Calculated properties

crystal & case & method & remark & adsorption energy (negative if bound) [eV] \\
\hline
HF on the bare GaSb(110) surface & coverage 0.63 per nm², intact & rev-vdW-DF2//r2SCAN+rVV10 & the same calculation in r2SCAN+rVV10 missed its lab check & -0.37 \\